Calculated properties

Al4 Ir5 Mo1 (No. 123); PET-OMAD-S (machine-learned potential); G_Hill: 122.6 GPa; E_Hill: 315.4 GPa; C11: 436.4 GPa; C12: 127.0 GPa; C13: 199.6 GPa; C33: 296.9 GPa
In1 N8 Sc7 (No. 139); PBEsol; G_Hill: 152.0 GPa; E_Hill: 366.8 GPa; C11: 397.2 GPa; C12: 113.9 GPa; C13: 115.2 GPa; C33: 390.4 GPa
C5 Cr1 Si3 Ti1 (No. 156); SevenNet-0 (machine-learned potential); G_Hill: 63.17 GPa; E_Hill: 169.7 GPa; C11: 280.0 GPa; C12: 129.1 GPa; C13: 124.5 GPa; C33: 305.0 GPa
C1 Nb1 Ta1 (No. 157); SevenNet-0 (machine-learned potential); G_Hill: 60.44 GPa; E_Hill: 169.0 GPa; C11: 352.0 GPa; C12: 236.4 GPa; C13: 236.2 GPa; C33: 353.4 GPa
potassium hexafluoroplatinate(IV) (No. 225); PBEsol; G_Hill: 9.58 GPa; E_Hill: 24.81 GPa; C11: 33.54 GPa; C12: 13.55 GPa; C44: 9.31 GPa
KLi2BiS4 (I-42m); SevenNet-0 (machine-learned potential); G_Hill: 9.54 GPa; E_Hill: 25.23 GPa; C11: 47.52 GPa; C12: 23.98 GPa; C13: 16.79 GPa; C33: 23.27 GPa
Ca2 Li1 N1 Te1 (No. 123); PET-MAD-S 1.6+D3(BJ) (machine-learned potential); G_Hill: 47.49 GPa; E_Hill: 111.8 GPa; C11: 127.5 GPa; C12: 24.35 GPa; C13: 31.14 GPa; C33: 95.04 GPa
S4 Ti1 Zr1 (No. 74); r2SCAN; G_Hill: 32.14 GPa; E_Hill: 79.16 GPa; ω_max(Γ) of the simulation cell: 359.3 1/cm; alloy formation enthalpy from the Fd-3m parent compounds TiS2 and ZrS2: 13.94 meV atom⁻¹; Poisson's ratio (Hill): 0.231; vL (polycrystal): 5.204 km s⁻¹
Al1 Cu3 (No. 194); PET-OMAD-S (machine-learned potential); G_Hill: 53.93 GPa; E_Hill: 142.4 GPa; energy relative to the Fm-3m phase: -22.52 meV atom⁻¹; Poisson's ratio (Hill): 0.321; vL (polycrystal): 5.199 km s⁻¹; speed of sound (shear waves, polycrystal): 2.672 km s⁻¹; vs experiment: Al1 Cu3 (bcc, Im-3m): Young's modulus 81.4 GPa (polycrystal, 873 K)
Eu4 Pt1 (No. 10); PET-OMat-S (machine-learned potential); G_Hill: 8.77 GPa; E_Hill: 22.61 GPa; Poisson's ratio (Hill): 0.289; vL (polycrystal): 2.095 km s⁻¹; speed of sound (shear waves, polycrystal): 1.141 km s⁻¹; elastic Debye temperature θD: 111.2 K
Ag1 Mg2 Pt1 (No. 225); PET-OMAD-S (machine-learned potential); G_Hill: 30.35 GPa; E_Hill: 82.13 GPa; C11: 105.8 GPa; C12: 86.67 GPa; C44: 62.35 GPa; Poisson's ratio (Hill): 0.353
ZrWGeSi3 (P4mm); PET-OMAD-S (machine-learned potential); G_Hill: 105.9 GPa; E_Hill: 259.2 GPa; C11: 245.5 GPa; C12: 118.4 GPa; C13: 91.81 GPa; C33: 319.4 GPa
NaK3Br4 (Cmmm); MACE-MPA-0 (machine-learned potential); G_Hill: 7.83 GPa; E_Hill: 20.15 GPa; ω_max(Γ) of the simulation cell: 144.5 1/cm; Poisson's ratio (Hill): 0.287; vL (polycrystal): 3.108 km s⁻¹; speed of sound (shear waves, polycrystal): 1.699 km s⁻¹
Ga2 S2 Te1 (No. 109); r2SCAN; G_Hill: 22.80 GPa; E_Hill: 54.79 GPa; C11: 67.18 GPa; C12: 12.74 GPa; C13: 15.18 GPa
N2 Nb1 V1 (No. 25), superlattice, 1/1 stacking; PET-MAD-S 1.6 (machine-learned potential); G_Hill: 224.7 GPa; E_Hill: 529.0 GPa; Poisson's ratio (Hill): 0.177; vL (polycrystal): 8.858 km s⁻¹; speed of sound (shear waves, polycrystal): 5.548 km s⁻¹; elastic Debye temperature θD: 850.8 K
La1 O8 Ta1 Ti2 (No. 119); PBEsol; G_Hill: 54.90 GPa; E_Hill: 149.7 GPa; C11: 321.5 GPa; C12: 78.22 GPa; C13: 120.0 GPa
Ni1 Pd1 Si2 (No. 31); MACE-MPA-0 (machine-learned potential); G_Hill: 66.63 GPa; E_Hill: 175.4 GPa; Poisson's ratio (Hill): 0.317; vL (polycrystal): 6.035 km s⁻¹; speed of sound (shear waves, polycrystal): 3.127 km s⁻¹; elastic Debye temperature θD: 437.8 K
As1 Li1 Sr1 (No. 129); PBEsol; G_Hill: 30.37 GPa; E_Hill: 73.58 GPa; C11: 92.29 GPa; C12: 16.47 GPa; C13: 28.61 GPa
TaNb2Rh3 (P4/mmm); MACE-MPA-0 (machine-learned potential); G_Hill: 75.94 GPa; E_Hill: 204.3 GPa; C11: 357.9 GPa; C12: 134.2 GPa; C13: 153.1 GPa; C33: 383.2 GPa
Sc4GaN5 (Immm); PET-OMAD-S (machine-learned potential); G_Hill: 142.0 GPa; E_Hill: 343.2 GPa; Poisson's ratio (Hill): 0.209; vL (polycrystal): 8.870 km s⁻¹; speed of sound (shear waves, polycrystal): 5.383 km s⁻¹; elastic Debye temperature θD: 800.4 K
CsRb2KAu2Bi2 (Pm); PBEsol; G_Hill: 5.84 GPa; E_Hill: 15.44 GPa; ω_max(Γ) of the simulation cell: 151.4 1/cm; alloy formation enthalpy from the Pm parent compounds CsK3Au2Bi2 and CsRb3Au2Bi2: -0.114 meV atom⁻¹; Poisson's ratio (Hill): 0.322; vL (polycrystal): 1.884 km s⁻¹
Au2 Mg1 Si2 Zr1 (No. 187); MACE-MPA-0 (machine-learned potential); G_Hill: 50.50 GPa; E_Hill: 131.1 GPa; C11: 184.4 GPa; C12: 92.51 GPa; C13: 71.88 GPa; C33: 145.8 GPa
Cu3 Pd4 (No. 146); EAM (force field); G_Hill: 41.56 GPa; E_Hill: 114.8 GPa; C11: 236.5 GPa; C12: 131.9 GPa; C13: 115.1 GPa; C33: 251.7 GPa
TiMnIrSn (F-43m); MACE-MPA-0 (machine-learned potential); G_Hill: 44.83 GPa; E_Hill: 121.7 GPa; C11: 156.3 GPa; C12: 134.3 GPa; C44: 102.6 GPa; Poisson's ratio (Hill): 0.357